Simulation summary

* Mg2Zn3O5 (space group I-4m2, no. 119), at 3 GPa: DFT-HSE06 calculated electronic band gap 3.2 eV [experiment: Zn0.6Mg0.4O (alloy, wurtzite, P63mc): optical gap = 4.35 eV (film, 298 K, direct-gap plot, excitonic edge, barrier layer, optical transmittance)]
* Hf4Zr (space group I4/m, no. 87): BEEF-vdW calculated electronic band gap 0.0 eV
* K2RbBiF6 (space group R3, no. 146), +1% biaxial strain in the (11-20) plane: DD-RSH-CAM calculated electronic band gap 9.4 eV
* FrPdH (space group Cmcm): B1WC calculated electronic band gap 2.0 eV
* GdCuO2 (space group P63/mmc, no. 194): DFT-PBEsol calculated electronic band gap 2.1 eV
* V3B4 (space group Immm), +2% uniaxial strain along [100]: SOGGA11 calculated electronic band gap 0.0 eV
* chalcopyrite zinc silicon nitride: r²SCAN50 calculated electronic band gap 7.6 eV
* In3Al2P4Sb (space group Imm2), +1.6% uniaxial strain along [100], other dimensions held: DFT-PBEsol calculated electronic band gap 0.5 eV
* wurtzite ZnO (space group P63mc): DFT-HSE06 calculated electronic band gap 2.5 eV [experiment: band gap = 3.2 eV (wurtzite)]
* Al4P3As (space group Amm2, no. 38): DFT-HSE06 calculated electronic band gap 2.0 eV
* Mn2OsSn (space group F-43m, no. 216): SCAN calculated electronic band gap 0.0 eV
* GaB4As3Sb2 (space group R3m, no. 160): LAK calculated electronic band gap 0.0 eV